Relaxed structures from a DFT study of H on N's site at the threading edge (a-type) dislocation in AlN (P63mc)

They can include metastable forms and reference structures, such as a clean host or a free molecule. Learned potentials proposed many of the starting structures, and made any amorphous part.

The defect in the dipole's cell (Al340HN339, charge +2), relaxed in r2SCAN:
680
Lattice="26.4386 0 -0.0002 1.6211 26.9622 -0.0001 0 0 9.9566" pbc="T T T"
Al 23.191 19.121 0.022
Al 18.089 19.242 0.019
Al 26.204 19.406 0.01
Al 20.511 21.776 0.017
Al 27.45 22.145 0.003
Al 24.315 22.042 0.064
N 6.07 8.89 1.836
N 8.921 9.116 1.815
N 7.419 11.688 1.846
N 19.001 0.148 1.899
N 15.733 0.238 1.899
N 22.257 0.17 1.901
N 25.558 0.303 1.898
N 12.412 0.424 1.896
N 2.439 0.472 1.897
N 5.765 0.639 1.899
N 9.073 0.671 1.903
N 17.416 2.841 1.893
N 20.631 2.807 1.893
N 23.858 2.856 1.893
N 0.688 2.984 1.893
N 14.168 2.96 1.897
N 3.998 3.16 1.896
N 10.845 3.171 1.889
N 7.377 3.374 1.906
N 19.072 5.49 1.887
N 22.221 5.488 1.887
N 15.93 5.575 1.888
N 25.39 5.567 1.888
N 2.148 5.723 1.891
N 12.781 5.735 1.879
N 5.377 5.958 1.897
N 8.54 6.45 1.883
N 17.608 8.233 1.88
N 20.651 8.174 1.879
N 23.701 8.216 1.878
N 14.6 8.381 1.88
N 26.724 8.357 1.877
N 3.243 8.574 1.87
N 11.646 8.565 1.873
N 19.162 10.901 1.873
N 22.146 10.886 1.872
N 25.112 11.016 1.873
N 16.207 11.055 1.876
N 1.598 11.241 1.873
N 13.284 11.265 1.876
N 4.493 11.494 1.861
N 10.442 11.599 1.856
N 20.652 13.556 1.864
N 17.729 13.71 1.872
N 23.586 13.658 1.869
N 26.487 13.916 1.877
N 14.827 13.958 1.879
N 2.968 14.14 1.872
N 11.929 14.208 1.87
N 5.921 14.31 1.864
N 8.938 14.328 1.864
N 19.237 16.328 1.875
N 22.077 16.27 1.868
N 16.377 16.637 1.882
N 24.927 16.58 1.872
N 1.423 16.795 1.881
N 13.45 16.855 1.877
N 4.401 16.953 1.876
N 7.427 17.017 1.873
N 10.458 16.984 1.873
N 23.156 19.216 1.894
N 18.123 19.267 1.904
N 26.182 19.428 1.89
N 15.102 19.492 1.88
N 2.787 19.575 1.887
N 12.055 19.625 1.881
N 5.874 19.669 1.883
N 8.972 19.687 1.881
N 20.594 21.671 1.942
N 24.096 21.91 1.907
N 17.126 21.98 1.899
N 27.407 22.112 1.906
N 13.83 22.2 1.895
N 4.209 22.257 1.896
N 7.418 22.334 1.891
N 10.613 22.315 1.891
N 22.261 24.428 1.912
N 18.956 24.469 1.905
N 25.6 24.591 1.905
N 15.611 24.687 1.899
N 2.483 24.772 1.9
N 5.775 24.921 1.897
N 12.296 24.9 1.897
N 9.039 24.984 1.897
H 20.658 18.73 2.049
Al 7.571 8.061 2.448
Al 19.015 1.965 2.475
Al 22.252 1.985 2.476
Al 15.771 2.051 2.475
Al 25.521 2.104 2.476
Al 12.484 2.209 2.48
Al 2.382 2.267 2.475
Al 5.723 2.453 2.472
Al 9.073 2.506 2.475
Al 17.479 4.645 2.476
Al 20.644 4.609 2.475
Al 23.824 4.657 2.475
Al 0.591 4.779 2.475
Al 14.326 4.758 2.481
Al 3.831 4.954 2.472
Al 7.165 5.208 2.466
Al 19.112 7.284 2.477
Al 22.19 7.281 2.476
Al 16.055 7.372 2.479
Al 25.261 7.361 2.477
Al 1.853 7.512 2.477
Al 13.042 7.528 2.486
Al 4.804 7.722 2.473
Al 10.042 7.812 2.484
Al 17.64 10.019 2.478
Al 20.65 9.955 2.477
Al 23.667 10 2.476
Al 26.647 10.149 2.475
Al 14.675 10.177 2.477
Al 3.136 10.369 2.47
Al 11.739 10.393 2.467
Al 6.019 10.645 2.465
Al 8.905 10.802 2.462
Al 22.146 12.649 2.477
Al 19.15 12.666 2.478
Al 16.203 12.839 2.475
Al 25.112 12.795 2.475
Al 1.585 13.035 2.473
Al 13.291 13.07 2.471
Al 4.497 13.269 2.47
Al 7.431 13.43 2.47
Al 10.404 13.353 2.472
Al 20.64 15.287 2.478
Al 23.603 15.413 2.47
Al 17.705 15.471 2.474
Al 26.475 15.706 2.477
Al 14.83 15.756 2.477
Al 2.965 15.922 2.476
Al 11.914 15.984 2.474
Al 5.931 16.077 2.474
Al 8.934 16.096 2.473
Al 22.022 17.95 2.543
Al 16.485 18.429 2.47
Al 24.8 18.36 2.466
Al 1.33 18.576 2.482
Al 13.525 18.64 2.474
Al 4.363 18.731 2.476
Al 7.428 18.795 2.474
Al 10.492 18.764 2.473
Al 22.499 20.944 2.482
Al 18.686 21.005 2.484
Al 25.863 21.177 2.507
Al 15.386 21.262 2.47
Al 2.646 21.351 2.482
Al 12.179 21.408 2.472
Al 5.836 21.453 2.475
Al 9.007 21.472 2.473
Al 20.596 23.574 2.468
Al 23.976 23.73 2.493
Al 17.221 23.786 2.469
Al 27.318 23.901 2.485
Al 4.168 24.047 2.478
Al 13.898 23.996 2.472
Al 7.419 24.128 2.474
Al 10.645 24.11 2.473
Al 18.972 26.308 2.473
Al 22.249 26.273 2.477
Al 25.561 26.402 2.481
Al 15.654 26.492 2.474
Al 2.442 26.566 2.478
Al 5.756 26.722 2.474
Al 12.314 26.708 2.472
Al 9.043 26.793 2.472
Al 11.309 4.825 2.573
Al 19.265 18.013 2.55
N 7.522 8.027 4.31
N 6.017 10.629 4.338
N 8.897 10.78 4.317
N 10.389 13.334 4.349
N 7.434 13.416 4.344
N 20.635 15.288 4.345
N 23.618 15.399 4.344
N 24.825 18.334 4.345
N 19.016 1.976 4.384
N 22.253 1.998 4.384
N 15.769 2.07 4.384
N 25.518 2.123 4.382
N 12.473 2.246 4.386
N 2.377 2.291 4.383
N 5.722 2.478 4.391
N 9.078 2.534 4.396
N 20.645 4.616 4.376
N 17.481 4.651 4.377
N 23.821 4.666 4.376
N 0.582 4.79 4.376
N 14.319 4.772 4.378
N 11.183 4.934 4.352
N 3.816 4.964 4.378
N 7.148 5.21 4.387
N 19.112 7.283 4.369
N 22.187 7.282 4.368
N 16.06 7.364 4.369
N 25.253 7.357 4.366
N 1.833 7.498 4.362
N 13.058 7.51 4.365
N 4.767 7.694 4.354
N 10.075 7.725 4.359
N 17.634 10.009 4.364
N 20.649 9.952 4.364
N 23.67 9.994 4.363
N 26.652 10.133 4.362
N 14.668 10.159 4.364
N 3.14 10.348 4.359
N 11.732 10.362 4.365
N 22.149 12.647 4.36
N 19.142 12.661 4.361
N 16.187 12.82 4.362
N 25.127 12.779 4.359
N 1.598 13.016 4.363
N 13.277 13.047 4.366
N 4.507 13.255 4.355
N 17.692 15.46 4.354
N 14.821 15.735 4.37
N 26.485 15.687 4.369
N 2.972 15.911 4.365
N 11.904 15.969 4.362
N 5.935 16.07 4.359
N 8.931 16.088 4.358
N 19.275 18.046 4.404
N 22.039 17.967 4.391
N 16.475 18.408 4.356
N 1.328 18.572 4.376
N 13.523 18.63 4.369
N 4.359 18.731 4.372
N 7.427 18.796 4.369
N 10.492 18.762 4.368
N 22.459 20.897 4.427
N 18.731 20.991 4.419
N 25.801 21.189 4.42
N 15.413 21.265 4.391
N 2.621 21.364 4.392
N 12.191 21.416 4.382
N 5.829 21.465 4.382
N 9.009 21.482 4.379
N 20.593 23.608 4.386
N 23.966 23.72 4.404
N 17.227 23.806 4.387
N 27.303 23.918 4.395
N 13.904 24.015 4.387
N 4.161 24.068 4.388
N 7.419 24.146 4.384
N 10.647 24.126 4.384
N 18.969 26.328 4.389
N 22.252 26.283 4.392
N 25.557 26.415 4.391
N 15.653 26.518 4.386
N 2.437 26.59 4.387
N 5.756 26.746 4.388
N 12.314 26.734 4.389
N 9.044 26.815 4.388
Al 10.841 3.234 4.947
Al 12.755 5.736 4.941
Al 5.351 5.967 4.94
Al 8.498 6.521 4.925
Al 6.062 8.866 4.946
Al 8.902 9.066 4.932
Al 18.997 0.183 4.965
Al 22.264 0.209 4.966
Al 15.721 0.279 4.962
Al 25.567 0.341 4.965
Al 2.444 0.507 4.964
Al 12.402 0.466 4.96
Al 5.766 0.669 4.96
Al 9.066 0.698 4.959
Al 20.633 2.83 4.962
Al 17.415 2.865 4.961
Al 23.862 2.883 4.961
Al 0.689 3.012 4.959
Al 14.163 2.987 4.954
Al 3.994 3.187 4.956
Al 7.368 3.4 4.954
Al 19.073 5.498 4.961
Al 22.222 5.498 4.96
Al 15.93 5.58 4.958
Al 25.388 5.577 4.957
Al 2.137 5.73 4.951
Al 17.605 8.224 4.964
Al 20.65 8.168 4.964
Al 23.703 8.209 4.962
Al 26.725 8.343 4.961
Al 14.596 8.367 4.964
Al 11.63 8.533 4.956
Al 3.237 8.551 4.959
Al 19.153 10.882 4.967
Al 22.151 10.868 4.967
Al 16.189 11.028 4.965
Al 25.127 10.992 4.964
Al 1.614 11.213 4.961
Al 13.265 11.235 4.961
Al 4.506 11.471 4.956
Al 10.414 11.564 4.957
Al 7.424 11.66 4.952
Al 20.648 13.527 4.974
Al 23.61 13.622 4.966
Al 17.702 13.672 4.969
Al 14.799 13.923 4.964
Al 26.513 13.879 4.964
Al 2.99 14.113 4.963
Al 11.902 14.179 4.962
Al 5.934 14.29 4.959
Al 8.931 14.31 4.958
Al 19.206 16.25 4.981
Al 22.103 16.185 4.962
Al 24.958 16.536 4.97
Al 16.345 16.6 4.97
Al 1.445 16.768 4.97
Al 13.426 16.83 4.967
Al 4.414 16.938 4.967
Al 7.429 17.007 4.963
Al 10.448 16.97 4.964
Al 23.303 19.18 4.959
Al 18.002 19.256 4.974
Al 26.206 19.399 4.981
Al 15.075 19.475 4.97
Al 2.799 19.57 4.975
Al 12.045 19.621 4.968
Al 5.879 19.67 4.968
Al 8.97 19.687 4.966
Al 20.526 21.823 4.975
Al 24.09 21.948 5.012
Al 17.09 22.032 4.979
Al 27.414 22.139 4.984
Al 13.818 22.222 4.968
Al 4.214 22.277 4.972
Al 7.42 22.349 4.966
Al 10.61 22.33 4.965
Al 18.932 24.53 4.966
Al 22.26 24.484 4.973
Al 25.612 24.632 4.977
Al 15.594 24.73 4.965
Al 2.493 24.807 4.971
Al 5.781 24.949 4.966
Al 12.285 24.927 4.964
Al 9.038 25.006 4.963
Al 20.683 18.785 5.233
N 3.244 8.573 6.849
N 6.07 8.89 6.814
N 8.921 9.116 6.793
N 22.147 10.882 6.85
N 4.493 11.494 6.84
N 10.441 11.599 6.834
N 7.419 11.688 6.824
N 20.65 13.55 6.846
N 23.599 13.636 6.844
N 11.928 14.207 6.848
N 5.922 14.31 6.842
N 8.938 14.328 6.842
N 22.103 16.181 6.804
N 19.216 16.276 6.837
N 23.324 19.202 6.82
N 17.993 19.274 6.842
N 15.731 0.243 6.878
N 19 0.152 6.878
N 22.256 0.173 6.88
N 25.557 0.302 6.876
N 12.41 0.426 6.875
N 2.438 0.472 6.875
N 5.765 0.64 6.877
N 9.072 0.672 6.881
N 17.415 2.843 6.872
N 20.631 2.808 6.871
N 23.858 2.856 6.872
N 0.688 2.984 6.871
N 14.167 2.962 6.875
N 3.998 3.16 6.874
N 10.844 3.172 6.867
N 7.377 3.374 6.884
N 19.072 5.49 6.865
N 22.221 5.487 6.865
N 15.93 5.575 6.866
N 25.39 5.566 6.866
N 2.148 5.722 6.869
N 12.78 5.735 6.857
N 5.377 5.958 6.875
N 8.54 6.449 6.861
N 17.608 8.232 6.858
N 20.651 8.172 6.857
N 23.702 8.214 6.856
N 14.599 8.38 6.859
N 26.726 8.354 6.855
N 11.646 8.565 6.851
N 19.16 10.898 6.851
N 25.116 11.008 6.851
N 16.204 11.05 6.855
N 1.599 11.239 6.852
N 13.284 11.264 6.854
N 17.72 13.698 6.852
N 26.49 13.911 6.856
N 14.824 13.955 6.857
N 2.97 14.138 6.85
N 16.371 16.636 6.866
N 24.934 16.576 6.868
N 1.43 16.793 6.859
N 13.444 16.854 6.855
N 4.404 16.953 6.854
N 7.428 17.017 6.851
N 10.456 16.984 6.852
N 26.228 19.425 6.867
N 15.062 19.494 6.859
N 2.803 19.576 6.865
N 12.042 19.627 6.859
N 5.878 19.67 6.861
N 8.969 19.688 6.859
N 20.552 21.753 6.86
N 24.055 21.9 6.927
N 17.101 21.998 6.882
N 27.404 22.115 6.884
N 13.822 22.205 6.873
N 4.209 22.259 6.873
N 7.417 22.335 6.869
N 10.611 22.317 6.869
N 22.255 24.44 6.893
N 18.947 24.485 6.885
N 25.594 24.588 6.889
N 15.607 24.693 6.878
N 2.482 24.772 6.879
N 5.775 24.922 6.875
N 12.294 24.902 6.876
N 9.039 24.985 6.875
N 20.699 18.898 7.047
Al 3.831 4.954 7.45
Al 7.165 5.208 7.444
Al 7.571 8.06 7.426
Al 3.138 10.368 7.448
Al 11.738 10.392 7.445
Al 6.02 10.645 7.443
Al 8.905 10.801 7.44
Al 13.289 13.069 7.45
Al 4.499 13.268 7.449
Al 7.432 13.429 7.449
Al 22.198 17.873 7.406
Al 22.411 20.866 7.355
Al 18.664 20.999 7.407
Al 25.84 21.181 7.439
Al 15.375 21.263 7.447
Al 12.175 21.409 7.45
Al 20.588 23.583 7.45
Al 19.015 1.967 7.453
Al 22.252 1.986 7.454
Al 15.77 2.054 7.454
Al 25.521 2.104 7.453
Al 12.483 2.211 7.459
Al 2.382 2.268 7.452
Al 5.723 2.453 7.451
Al 9.073 2.506 7.454
Al 17.479 4.645 7.455
Al 20.644 4.61 7.453
Al 23.824 4.657 7.453
Al 0.591 4.778 7.453
Al 14.325 4.759 7.459
Al 19.111 7.284 7.455
Al 22.19 7.28 7.455
Al 16.055 7.372 7.458
Al 25.261 7.36 7.455
Al 1.854 7.511 7.455
Al 13.041 7.527 7.465
Al 4.805 7.722 7.451
Al 10.042 7.812 7.462
Al 17.639 10.017 7.456
Al 20.65 9.953 7.455
Al 23.668 9.997 7.455
Al 26.649 10.145 7.454
Al 14.673 10.175 7.456
Al 22.148 12.645 7.455
Al 19.148 12.662 7.457
Al 16.197 12.832 7.457
Al 25.12 12.783 7.455
Al 1.589 13.033 7.452
Al 10.403 13.352 7.451
Al 20.642 15.285 7.47
Al 23.62 15.379 7.464
Al 17.693 15.454 7.468
Al 26.485 15.701 7.457
Al 14.824 15.753 7.455
Al 2.97 15.921 7.454
Al 11.91 15.982 7.453
Al 5.933 16.076 7.452
Al 8.933 16.095 7.452
Al 19.151 17.989 7.451
Al 16.438 18.436 7.47
Al 24.859 18.37 7.474
Al 1.353 18.577 7.462
Al 13.504 18.639 7.456
Al 4.37 18.731 7.455
Al 7.428 18.795 7.452
Al 10.486 18.764 7.452
Al 2.643 21.352 7.453
Al 5.836 21.453 7.452
Al 9.005 21.473 7.451
Al 23.965 23.711 7.454
Al 17.217 23.795 7.452
Al 27.314 23.901 7.458
Al 4.167 24.048 7.455
Al 13.896 23.998 7.451
Al 7.418 24.129 7.452
Al 10.644 24.111 7.452
Al 18.969 26.315 7.453
Al 22.249 26.275 7.455
Al 25.559 26.4 7.452
Al 15.652 26.496 7.453
Al 2.441 26.566 7.454
Al 5.755 26.722 7.452
Al 12.313 26.71 7.451
Al 9.042 26.794 7.45
Al 11.308 4.826 7.552
Al 20.784 19.145 8.992
N 11.184 4.934 9.331
N 19.112 7.283 9.347
N 22.187 7.282 9.346
N 16.06 7.364 9.347
N 25.253 7.358 9.344
N 1.833 7.499 9.341
N 13.059 7.51 9.343
N 4.767 7.695 9.332
N 10.075 7.725 9.338
N 7.522 8.027 9.289
N 17.635 10.011 9.343
N 20.648 9.952 9.342
N 23.669 9.994 9.341
N 26.652 10.134 9.341
N 14.671 10.162 9.343
N 3.14 10.349 9.338
N 11.734 10.363 9.343
N 6.017 10.629 9.317
N 8.897 10.78 9.295
N 22.149 12.646 9.337
N 19.143 12.663 9.339
N 16.196 12.831 9.344
N 25.126 12.778 9.341
N 1.596 13.018 9.342
N 13.28 13.049 9.344
N 4.506 13.255 9.333
N 10.391 13.334 9.328
N 7.434 13.416 9.322
N 20.638 15.292 9.339
N 23.608 15.394 9.342
N 17.725 15.486 9.349
N 14.831 15.739 9.347
N 26.482 15.692 9.345
N 2.97 15.911 9.344
N 11.909 15.969 9.341
N 5.935 16.069 9.338
N 8.932 16.088 9.337
N 22.082 17.896 9.258
N 19.319 18.084 9.318
N 7.428 18.796 9.348
N 10.496 18.762 9.348
N 22.025 20.65 9.286
N 19.017 1.974 9.363
N 22.252 1.999 9.362
N 15.77 2.069 9.363
N 25.519 2.127 9.36
N 12.474 2.245 9.365
N 2.378 2.292 9.362
N 5.723 2.479 9.369
N 9.078 2.534 9.375
N 20.645 4.617 9.354
N 17.482 4.651 9.355
N 23.821 4.667 9.354
N 0.582 4.792 9.354
N 14.319 4.771 9.356
N 3.816 4.965 9.356
N 7.148 5.21 9.365
N 16.508 18.422 9.367
N 24.8 18.371 9.371
N 1.325 18.574 9.359
N 13.534 18.631 9.352
N 4.36 18.731 9.352
N 18.748 20.976 9.361
N 25.848 21.194 9.373
N 15.412 21.267 9.368
N 2.634 21.363 9.367
N 12.192 21.416 9.36
N 5.833 21.464 9.36
N 9.011 21.482 9.357
N 20.593 23.582 9.388
N 23.974 23.725 9.378
N 17.23 23.799 9.37
N 27.309 23.922 9.374
N 13.904 24.015 9.366
N 4.164 24.068 9.367
N 7.42 24.146 9.363
N 10.648 24.126 9.362
N 18.971 26.324 9.37
N 22.253 26.276 9.373
N 25.559 26.428 9.364
N 15.654 26.516 9.366
N 2.438 26.593 9.365
N 5.756 26.747 9.366
N 12.314 26.734 9.368
N 9.044 26.815 9.366
Al 18.998 0.181 9.942
Al 22.262 0.21 9.944
Al 15.722 0.276 9.94
Al 25.571 0.348 9.943
Al 2.446 0.509 9.942
Al 12.403 0.464 9.938
Al 5.767 0.669 9.939
Al 9.067 0.698 9.937
Al 20.632 2.831 9.94
Al 17.415 2.864 9.939
Al 23.862 2.884 9.939
Al 0.69 3.014 9.937
Al 14.163 2.987 9.932
Al 3.995 3.188 9.935
Al 10.842 3.234 9.925
Al 7.369 3.4 9.932
Al 19.073 5.499 9.939
Al 22.222 5.498 9.938
Al 15.931 5.58 9.936
Al 25.388 5.578 9.935
Al 2.137 5.731 9.93
Al 12.756 5.736 9.919
Al 5.352 5.968 9.918
Al 8.498 6.521 9.903
Al 17.605 8.225 9.942
Al 20.65 8.169 9.942
Al 23.703 8.21 9.941
Al 26.725 8.344 9.94
Al 14.597 8.368 9.942
Al 11.631 8.534 9.934
Al 3.237 8.552 9.937
Al 6.062 8.866 9.924
Al 8.902 9.066 9.91
Al 19.154 10.885 9.945
Al 22.15 10.869 9.944
Al 16.193 11.035 9.944
Al 25.126 10.992 9.943
Al 1.613 11.214 9.939
Al 13.266 11.236 9.94
Al 4.506 11.471 9.935
Al 10.415 11.564 9.935
Al 7.424 11.66 9.931
Al 20.648 13.534 9.947
Al 23.605 13.622 9.948
Al 17.715 13.691 9.946
Al 14.804 13.926 9.943
Al 26.51 13.883 9.942
Al 2.989 14.114 9.942
Al 11.905 14.179 9.941
Al 5.934 14.29 9.938
Al 8.932 14.31 9.936
Al 24.948 16.542 9.941
Al 16.358 16.605 9.948
Al 13.433 16.83 9.946
Al 4.414 16.937 9.946
Al 7.43 17.006 9.942
Al 10.451 16.97 9.943
Al 12.051 19.621 9.947
Al 5.88 19.669 9.947
Al 8.972 19.687 9.945
Al 17.101 22.015 9.941
Al 13.821 22.221 9.946
Al 4.221 22.277 9.95
Al 7.422 22.349 9.945
Al 10.611 22.329 9.944
Al 18.936 24.522 9.943
Al 15.596 24.726 9.943
Al 2.499 24.813 9.95
Al 5.783 24.95 9.945
Al 12.286 24.927 9.942
Al 9.039 25.006 9.942
Al 22.089 16.221 9.951
Al 19.249 16.333 9.954
Al 1.442 16.769 9.95
Al 15.093 19.479 9.951
Al 2.8 19.569 9.955
Al 22.255 24.474 9.952
Al 25.634 24.663 9.952
